Within r2SCAN meta-GGA, an O atom (bonded to 1 In, 1 Ga and 1 Zn; 2.51 Å from the defect) at interstitial H (charge +1; as a hydroxyl; nearest metals Zn at 2.4 Å, Ga at 2.6 Å, Ga at 2.6 Å, In at 3.1 Å and Zn at 3.2 Å) in low-density amorphous InGaZnO4 (5.53 g/cm³) (remark: such values missed their lab check; a learned potential made the glass) is found to have a quadrupole coupling C_Q of ¹⁷O of -4.37 MHz and a field-gradient asymmetry η of 0.75.